[rev-vdW-DF2] elementary step Me-amd_ads + H2O_ads → HMe-amd_ads + OH_ads on the (0001) facet of Ru, HMe-amd: N,N'-dimethylacetamidine, Me-amd: N,N'-dimethylacetamidinate (remark: this method missed its lab check): energy barrier measured from the isolated adsorbed reactants = 0.18 eV